Calculated properties

We ran DFT-r2SCAN on Mg substituting for Al in Ga2AlN2As [Imm2] (1 in 5) and found that its substitution energy is -0.20 eV. When MgYPd₄Sn₂(11-20) surface [R-3m] (film thickness 11.5 Å) is calculated with DFT-HSE06, the density of states within about 0.2 eV of the Fermi level is 0.365 states/eV per atom. When Ni₂Cu₂In₃ [Fmm2] is calculated with optPBE-vdW, the density of states within about 0.4 eV of the Fermi level is 0.401 states/eV per atom. We ran HSE06+D3(BJ) on substitutional iodine on the selenium site (ISe) in tetradymite-type Bi₂Se₂Te (1 of 14 replaced) (remark: doubtful) and found that its substitution energy is 0.25 eV.